{"formula": "NaC₉H₇O₇", "sg": "P1̄", "case": "-0.5% [001] uniaxial strain", "xc": "r²SCAN", "static dielectric constant": 4}
{"formula": "Ni₅Fe", "sg": "Cmmm", "case": "+3% [001] uniaxial strain", "xc": "PBEsol", "maximum first-shell bond length around iron [Å]": 2.488, "average Poisson strain [%]": -1.013}
{"formula": "In₄CsI₅", "sg": "R3̄m", "xc": "PBEsol", "electron effective mass [m_0]": 0.35}
{"formula": "SnCr₂CuO₆", "sg": "R3", "xc": "r²SCAN", "average DOS within approximately ±0.2 eV of the Fermi level [states/eV per atom]": 0.534, "spin polarisation of the electronic states near the Fermi level [%]": 100, "highest spin magnetic moment among all atomic sites [Bohr magnetons]": 2.878}